We ran HSE06 ΔSCF on r2SCAN+rVV10 geometries on a Cl atom (bonded to Al of the surface) of reacted MoO2Cl2 (split into ClMoO2 (on Al and N) and Cl (on Al)) on bare AlN(10-10) (coverage 1.08 per nm²) (remark: its lab check passed, but had no case like this; other products may be lower) and found that its Cl 2p3/2 BE (vs. E_vac of the adsorbate-free surface, one-point calibration to experiment) is 202.71 eV. We ran binary-encounter-Bethe (BEB) theory on Hartree-Fock orbitals with an ωB97M-V threshold on gaseous NCl2 (name: nitrogen dichloride) (remark: not checked against measurements) and found that its peak total electron-impact ionisation cross-section is 7.53 Å² and its electron energy at the ionization cross section maximum is 76 eV. We ran CCSD(T)//ωB97X-D3(BJ) on gaseous RuF4 (name: ruthenium tetrafluoride) (remark: not checked against measurements) and found that its EA_v is 4.10 eV, its EA (adiabatic) is 4.50 eV and its vertical photodetachment energy of the anion is 4.64 eV. When a substrate-free layer, 0.48 nm thick, parallel to the (111) plane of Au in Fm-3m, No. 225 (2 ML, T = 300 K, I ∥ [1-21]) is calculated with PBEsol + non-self-consistent spin-orbit coupling on rescaled r2SCAN geometries (remark: not checked against measurements), the conductance per unit width in the ballistic limit (Fermi energy shifted by -0.2 eV) is 5.29 G₀/nm, the conductance per unit width in the ballistic limit (Fermi energy shifted by -0.1 eV) is 5.60 G₀/nm, the conductance per unit width in the ballistic limit (Fermi energy shifted by +0.1 eV) is 5.80 G₀/nm and the conductance per unit width in the ballistic limit (Fermi energy shifted by +0.2 eV) is 5.65 G₀/nm.